Calculated properties

At the harmonic transition-state theory on rev-vdW-DF2 level, the reaction PFO* → PO* + F* on Ir(111) (remark: this method missed its lab check on barriers) shows a lg(k_fwd/s⁻¹) at 200 °C of 3.1, a lg(k_fwd/s⁻¹) at 300 °C of 4.9, a lg(k_fwd/s⁻¹) at 400 °C of 6.2 and a lg(k_rev/s⁻¹) at 300 °C, site-normalised, unit coverages of 9.4.
At the harmonic transition-state theory on rev-vdW-DF2 level, CCHCHCC(a) → CHCHC(a) + C2(a), Al3Sc(111), Al/Sc termination (remark: this method missed its lab check on barriers; the surface itself rearranges) shows a lg(k_fwd/s⁻¹) at 200 °C of 2.8, a lg(k_fwd/s⁻¹) at 300 °C of 4.4, a lg(k_fwd/s⁻¹) at 400 °C of 5.5 and a lg(k_rev/s⁻¹) at 300 °C, site-normalised, unit coverages of 3.6.
At the harmonic transition-state theory on r2SCAN+rVV10//rev-vdW-DF2 level, the reaction Ti(N(CH3)2)2Cp(NH)* + H* → Ti(N(CH3)2)Cp(NH)* + HN(CH3)2* on N/Ti-terminated TiN(100) (remark: the same calculation in rev-vdW-DF2 missed its lab check on barriers) shows a log10 of the site-normalized forward rate constant in s⁻¹ at unit coverages, 200 °C of -1.2, a log10 of the site-normalized forward rate constant in s⁻¹ at unit coverages, 300 °C of 1.2, a log10 of the site-normalized forward rate constant in s⁻¹ at unit coverages, 400 °C of 2.8 and a lg(k_rev/s⁻¹) at 300 °C, site-normalised, unit coverages of -7.4.
According to harmonic transition-state theory on rev-vdW-DF2, the reaction RuO4* → RuO3* + O* on Al-terminated RuAl(100) precovered with 6.5 CH3 per nm² (1.07 nm² cell) (remark: this method missed its lab check on clean surfaces' barriers; the surface itself rearranges; the layer rearranges into a higher form than its reference, and a lower one may exist; the barrier may be too high, as the path starts above the reactants' lowest state; the saddle has no imaginary mode on a rigid slab; may be too fast, as any rise to the separated fragments isn't counted) has a lg(k_fwd/s⁻¹) at 200 °C of 2.0, a lg(k_fwd/s⁻¹) at 300 °C of 3.9 and a lg(k_fwd/s⁻¹) at 400 °C of 5.3.
At the harmonic transition-state theory on r2SCAN+rVV10//rev-vdW-DF2 level, the reaction Ta(NH2)I3* → Ta(HI)(NH)I2* on N-terminated ε-TaN(10-11) (remark: the same calculation in rev-vdW-DF2 missed its lab check on barriers; the barrier may be far too high, as the path may not begin at the reactant's lowest pose; only an estimate, as no saddle converged) shows a lg(k_fwd/s⁻¹) at 200 °C of -4.9, a lg(k_fwd/s⁻¹) at 300 °C of -1.6, a lg(k_fwd/s⁻¹) at 400 °C of 0.7 and a decadic logarithm of the backward rate coefficient in s⁻¹ at 300 °C of 11.2.
At the harmonic transition-state theory on r2SCAN+rVV10//rev-vdW-DF2 level, the reaction Mo(CH2CHCH2)Cp(CO)2* → Mo(CH2CHCH2)(CO)2* + (Cp)* on Mo(110) precovered with 2.9 CH2CHCH2 per nm² (1.75 nm² cell) (remark: the same calculation in rev-vdW-DF2 missed its lab check on clean surfaces' barriers; the layer rearranges into a higher form than its reference, and a lower one may exist; an adsorbed state may be short-lived; the search may have missed a lower arrangement of the layer; a lower path may have been missed; only an estimate, as no saddle converged; may be too fast, as any rise to the separated fragments isn't counted; DFT didn't follow the whole path) shows a lg(k_fwd/s⁻¹) at 200 °C of -16.6, a lg(k_fwd/s⁻¹) at 300 °C of -11.1 and a lg(k_fwd/s⁻¹) at 400 °C of -7.2.
According to harmonic transition-state theory on r2SCAN+rVV10//rev-vdW-DF2, the reaction Hf(N(CH3)2)3N* → Hf(N(CH3)2)3* + N* on Hf/N-terminated HfN(100) (remark: the same calculation in rev-vdW-DF2 missed its lab check on barriers; the program warned about an electronic state) has a lg(k_fwd/s⁻¹) at 200 °C of -19.7, a lg(k_fwd/s⁻¹) at 300 °C of -14.1, a lg(k_fwd/s⁻¹) at 400 °C of -10.2 and a lg(k_rev/s⁻¹) at 300 °C, site-normalised, unit coverages of 8.7.
At the harmonic transition-state theory on rev-vdW-DF2 level, acac loss from adsorbed AlH2(acac), giving AlH2* + acac*, on Ru(0001) (acac: acetylacetonate) (remark: this method missed its lab check on barriers) shows a lg(k_fwd/s⁻¹) at 200 °C of -5.0, a lg(k_fwd/s⁻¹) at 300 °C of -2.0, a lg(k_fwd/s⁻¹) at 400 °C of 0.1, a lg(k_rev/s⁻¹) at 300 °C, site-normalised, unit coverages of 7.7 and a log10 of the reactive uptake coefficient per gas-surface collision at T = 300 °C of 0.0.
At the harmonic transition-state theory on rev-vdW-DF2 level, CH2CH* dissociation into CH2* + CH* on the silicon-terminated (210) surface of TiSi (b < c < a setting) (remark: this method missed its lab check on barriers) shows a lg(k_fwd/s⁻¹) at 200 °C of -2.0, a lg(k_fwd/s⁻¹) at 300 °C of 0.7, a lg(k_fwd/s⁻¹) at 400 °C of 2.5 and a lg(k_rev/s⁻¹) at 300 °C, site-normalised, unit coverages of 1.0.
According to harmonic transition-state theory on r2SCAN+rVV10//rev-vdW-DF2, the decomposition of chemisorbed or physisorbed AlHI to surface-bound AlI and H on Al/Ni-terminated NiAl(110) (remark: the same calculation in rev-vdW-DF2 missed its lab check on barriers) has a lg(k_fwd/s⁻¹) at 200 °C of 12.7, a lg(k_fwd/s⁻¹) at 300 °C of 12.8, a lg(k_fwd/s⁻¹) at 400 °C of 12.9 and a lg(k_rev/s⁻¹) at 300 °C, site-normalised, unit coverages of 11.0.
At the harmonic transition-state theory on rev-vdW-DF2 level, the reaction SiF3N(CH3)2* → N(CH3)2* + SiF3* on Si-terminated TaSi2(10-12) (remark: this method missed its lab check on barriers) shows a lg(k_fwd/s⁻¹) at 200 °C of 7.8, a lg(k_fwd/s⁻¹) at 300 °C of 8.5, a lg(k_fwd/s⁻¹) at 400 °C of 8.9, a lg(k_rev/s⁻¹) at 300 °C, site-normalised, unit coverages of 2.9 and a log10 of the reactive uptake coefficient per gas-surface collision at T = 300 °C of -4.3.
At the harmonic transition-state theory on rev-vdW-DF2 level, the elementary step CCCHCO* + * → CCHCC* + O* on Cu(111) (remark: this method missed its lab check on barriers) shows a lg(k_fwd/s⁻¹) at 200 °C of -7.5, a lg(k_fwd/s⁻¹) at 300 °C of -4.0, a lg(k_fwd/s⁻¹) at 400 °C of -1.6 and a lg(k_rev/s⁻¹) at 300 °C, site-normalised, unit coverages of 5.7.
According to harmonic transition-state theory on r2SCAN+rVV10//rev-vdW-DF2, the reaction cyclo[C(CH3)(SiI)CHCHCHCH]* → (MeCp)* + SiI* on Si-terminated ZrSi2(021) (axes c < a < b) (remark: the same calculation in rev-vdW-DF2 missed its lab check on barriers) has a lg(k_fwd/s⁻¹) at 200 °C of 10.6, a lg(k_fwd/s⁻¹) at 300 °C of 11.2, a lg(k_fwd/s⁻¹) at 400 °C of 11.7 and a lg(k_rev/s⁻¹) at 300 °C, site-normalised, unit coverages of 2.8.
At the harmonic transition-state theory on r2SCAN+rVV10//rev-vdW-DF2 level, the surface reaction Al(N(CH3)2)I(ads) → Al(N(CH3)2)(ads) + I(ads) on Al3Ta(110) with Al termination (remark: the same calculation in rev-vdW-DF2 missed its lab check on barriers) shows a lg(k_fwd/s⁻¹) at 200 °C of 3.2, a lg(k_fwd/s⁻¹) at 300 °C of 4.8, a lg(k_fwd/s⁻¹) at 400 °C of 5.9 and a lg(k_rev/s⁻¹) at 300 °C, site-normalised, unit coverages of 11.7.
According to harmonic transition-state theory on r2SCAN+rVV10//rev-vdW-DF2, the decomposition of chemisorbed or physisorbed CH3NHCHCH2 to surface-bound CH3NHCHCH and H on Co/Si-terminated CoSi(100) (remark: the same calculation in rev-vdW-DF2 missed its lab check on barriers; the slab's lower magnetic state isn't used) has a lg(k_fwd/s⁻¹) at 200 °C of 4.5, a lg(k_fwd/s⁻¹) at 300 °C of 6.3, a lg(k_fwd/s⁻¹) at 400 °C of 7.5, a lg(k_rev/s⁻¹) at 300 °C, site-normalised, unit coverages of 9.2 and a log10 of the reactive uptake coefficient per gas-surface collision at T = 300 °C of 0.0.
At the harmonic transition-state theory on optB88-vdW//rev-vdW-DF2 level, the reaction Rh(CH2CHCH2)2* + H* → Rh(CH2CHCH2)* + CH3CHCH2* on the Al/Rh-terminated RhAl(110) surface (remark: the same calculation in rev-vdW-DF2 missed its lab check on barriers) shows a log10 of the site-normalized forward rate constant in s⁻¹ at unit coverages, 200 °C of 5.2, a log10 of the site-normalized forward rate constant in s⁻¹ at unit coverages, 300 °C of 6.7, a log10 of the site-normalized forward rate constant in s⁻¹ at unit coverages, 400 °C of 7.8 and a lg(k_rev/s⁻¹) at 300 °C, site-normalised, unit coverages of 6.9.